{"compound": "BS₂Ta₂", "space_group": "P6₃/mmc", "method": "optB86b-vdW", "formation energy from the elements [eV atom⁻¹]": -0.74}